{"compound": "amorphous In-Ga-Zn-O (In:Ga:Zn = 1:4:1)", "system": "In atom (bonded to 6 O; 3.41 Å from the defect) at an O vacancy holding one H (charge +1; as H on metal; the missing O was bonded to 1 In and 2 Ga; nearest metals Ga at 2.0 Å, In at 2.1 Å, Ga at 2.2 Å, Ga at 3.1 Å and In at 3.6 Å)", "method": "HSE06 on r²SCAN geometries", "remark": "such values missed their lab check, which had only other elements; a learned potential made the glass", "C_Q(¹¹⁵In) [MHz]": -119}
{"compound": "amorphous In-Ga-Zn-O (In:Ga:Zn = 10:1:1)", "system": "In atom (bonded to 4 O; to 5 O without the defect; 2.24 Å from the defect) at an O vacancy (charge 0; the missing O was bonded to 4 In; nearest metals In at 1.4 Å, In at 2.1 Å, In at 2.2 Å, In at 2.5 Å and In at 3.8 Å)", "method": "r2SCAN meta-GGA", "remark": "such values missed their lab check, which had only other elements; a learned potential made the glass; it may ionize in a larger cell", "C_Q(¹¹⁵In) [MHz]": -91, "ηQ": 0.82}
{"compound": "amorphous In-Ga mixed oxide with a molar In-to-Ga ratio of 3:1", "system": "In atom (bonded to 6 O; 3.41 Å from the defect) at an O vacancy with one H 3.7 Å away (charge -1; as H on metal; the missing O was bonded to 2 In and 1 Ga; the metals nearest to the vacant site are In at 2.0 Å, In at 2.0 Å, In at 3.4 Å, In at 3.4 Å and In at 3.5 Å)", "method": "LAK on r²SCAN geometries", "remark": "such values missed their lab check, which had only other elements; a learned potential made the glass; metals trap two of the electrons, and in HSE06 such forms are almost never as stable as charge +1", "C_Q(¹¹⁵In) [MHz]": 314}
{"compound": "amorphous In-Ga-Zn-O (In:Ga:Zn = 5:1:3)", "system": "In atom (bonded to 5 O; 2.73 Å from the defect) at an O vacancy holding two H (charge +2; as one H on metal and a hydroxyl; the missing O was bonded to 2 In and 2 Zn; nearest metals In at 1.9 Å, Zn at 2.1 Å, Zn at 2.2 Å, In at 2.6 Å and Zn at 3.7 Å)", "method": "r2SCAN meta-GGA", "remark": "such values missed their lab check, which had only other elements; a learned potential made the glass", "C_Q(¹¹⁵In) [MHz]": -182, "ηQ": 0.26}